Computed values

According to HSE06, the point defect v(P) in AsCdPSi (Cc) (remark: further charges may be stable) has a transition level above valence band (+3/+1) of 0.20 eV, a transition level below conduction band (+3/+1) of 1.62 eV, a transition level above valence band (+1/0) of 0.60 eV, a transition level below conduction band (+1/0) of 1.22 eV, a transition level above valence band (0/-1) of 0.61 eV and a transition level below conduction band (0/-1) of 1.21 eV.

At the PBE0 level, the (B(Al) + v(N)) complex in 2H-AlN (remark: B_Al–v_N can rearrange into a lower defect) shows a transition level above valence band (+3/+2) of 1.73 eV, a transition level above valence band (+2/+1) of 1.79 eV, a transition level above valence band (+1/0) of 5.02 eV and a transition level above valence band (0/-1) of 5.12 eV.

At the r²SCAN level, the (S(Si) + v(Si)) complex in Si-I (remark: at or just beyond a band edge in HSE06) shows a transition level above valence band (+2/+1) of -0.12 eV.

According to r²SCAN with HSE06 band edges, the point defect Ca(i) in Bi2CaO4 (C2/m) (remark: further charges may be stable) has a transition level above valence band (+2/+1) of 2.85 eV, a transition level below conduction band (+2/+1) of 0.06 eV, a transition level above valence band (+1/0) of 2.90 eV and a transition level below conduction band (+1/0) of 0.02 eV.

According to r²SCAN with HSE06 band edges, the point defect Ni(In) in AgBi2InS5 (Cmc21) has a transition level above valence band (+1/0) of 0.09 eV, a transition level below conduction band (+1/0) of 1.77 eV, a transition level above valence band (0/-1) of 0.31 eV, a transition level below conduction band (0/-1) of 1.55 eV, a transition level above valence band (-1/-2) of 1.50 eV and a transition level below conduction band (-1/-2) of 0.36 eV.

According to HSE06, the point defect Sn(Bi) in Bi2O2S3Sr2 (C2/m) has a transition level above valence band (+1/-1) of 0.85 eV and a transition level below conduction band (+1/-1) of 1.23 eV.

According to r²SCAN+rVV10 with HSE06 band edges, the point defect Al(Mg) in As4In2MgSn (I-42m) has a transition level above valence band (+1/0) of 0.91 eV and a transition level below conduction band (+1/0) of 0.01 eV.

At the r²SCAN+rVV10 with HSE06 band edges level, the point defect N(Te) in Cd2Mg2Se3Te (C2) (remark: further charges may be stable) shows a transition level above valence band (0/-1) of 0.38 eV and a transition level below conduction band (0/-1) of 2.01 eV.

According to r²SCAN with HSE06 band edges, the point defect Se(i) in Ga2GeSe (I-42d) has a transition level above valence band (+2/0) of 0.20 eV and a transition level below conduction band (+2/0) of 1.00 eV.

At the r²SCAN+rVV10 with HSE06 band edges level, the point defect Si(Ga) in Ga2S2Te (Cc) (on the 4a site, fractional coordinates 0, 0.07, 0) (remark: further charges may be stable) shows a transition level above valence band (+1/-1) of 2.04 eV and a transition level below conduction band (+1/-1) of 0.49 eV.

According to HSE06, the point defect Si(Cu) in Cu2S3Si (Cmc21) has a transition level above valence band (+3/+1) of 0.18 eV, a transition level below conduction band (+3/+1) of 2.28 eV, a transition level above valence band (+1/-1) of 1.47 eV and a transition level below conduction band (+1/-1) of 0.99 eV.

According to HSE06, V vacancy in AlV3O9 (C2/c) (site 8f at 0.12 0.1 0.18) (remark: further charges may be stable) has a transition level above valence band (-2/-3) of 3.84 eV and a transition level below conduction band (-2/-3) of 0.05 eV.

At the r²SCAN with HSE06 band edges level, the point defect Be(i) in wurtzite BeTe (P63mc) shows a transition level above valence band (-1/-2) of 2.70 eV, a transition level below conduction band (-1/-2) of 0.21 eV, a transition level above valence band (-2/-3) of 2.91 eV and a transition level below conduction band (-2/-3) of 0.01 eV.

According to r²SCAN+rVV10 with HSE06 band edges, the point defect Ga(Ge) in Ge3Se2Te (P3m1) (1c site (2/3, 1/3, 0.68)) has a transition level above valence band (0/-1) of 0.00 eV and a transition level below conduction band (0/-1) of 0.69 eV.

According to DD-RSH-CAM, the point defect Na(i) in NaO4PZn (P21/c) (remark: further charges may be stable) has a transition level above valence band (+1/0) of 8.48 eV and a transition level below conduction band (+1/0) of 0.52 eV.

At the HSE06 level, Co on Mg's site in MgCd3Te4 (P-43m) shows a transition level above valence band (0/-1) of 1.86 eV and a transition level below conduction band (0/-1) of 0.13 eV.

According to r²SCAN with HSE06 band edges, the point defect H(i) in AlO4V (C2/m) has a transition level above valence band (+1/0) of 2.62 eV and a transition level below conduction band (+1/0) of 1.26 eV.

At the DD-RSH-CAM level, Cu vacancy in Cu2Ga2Se3S (C2) shows a transition level above valence band (0/-1) of 0.05 eV and a transition level below conduction band (0/-1) of 2.03 eV.

According to HSE06, the point defect F(O) in B5Bi3O12 (Pnma) (Wyck. 4c, x/a = 0.34, y/b = 0.25, z/c = 0.15) (remark: further charges may be stable) has a transition level above valence band (+1/-1) of 3.95 eV and a transition level below conduction band (+1/-1) of 0.75 eV.

At the HSE06 level, the point defect v(O) in Li3O6SbZn2 (C2/m) (4i Wyckoff site with reduced coordinates (0.26, 0, 0.73)) (remark: further charges may be stable) shows a transition level above valence band (+2/0) of 2.30 eV and a transition level below conduction band (+2/0) of 2.25 eV.

At the HSE06 level, the point defect v(S) in SSe2Zn3 (Cc) shows a transition level above valence band (+2/0) of 1.41 eV, a transition level below conduction band (+2/0) of 1.26 eV, a transition level above valence band (0/-2) of 2.52 eV and a transition level below conduction band (0/-2) of 0.15 eV.

According to HSE06, the point defect S(i) in DyKS2 (R-3m) (remark: further charges may be stable; 4f levels left out) has a transition level above valence band (+2/0) of 0.45 eV, a transition level below conduction band (+2/0) of 2.76 eV, a transition level above valence band (0/-2) of 3.09 eV and a transition level below conduction band (0/-2) of 0.13 eV.

At the HSE06 level, interstitial O in Mg3ZnO4 (P4/mmm) (remark: further charges may be stable) shows a transition level above valence band (0/-2) of 3.68 eV and a transition level below conduction band (0/-2) of 0.84 eV.

At the HSE06 level, the point defect Li(Zn) in SeTe2Zn3 (Cc) (on the 4a site, fractional coordinates 0, 0.08, 0) shows a transition level above valence band (0/-1) of 0.06 eV and a transition level below conduction band (0/-1) of 2.17 eV.